Simulation summary

sodium lithium thallium chloride Na2LiTlCl4 (Cmcm) by r2SCAN shifted to the HSE06 gap + SOC → RI at 589 nm (along a) 1.80, refractive index at 589 nm for light polarized along b 1.81, n (E ∥ c, λ = 589 nm) 1.79